crystal; space group; functional; net spin moment [μ_B/atom]
gamma′-WCo₃; -; PBE; 0.17
VZr₂Se₆; P3̄m1, no. 164; LDA; 0.12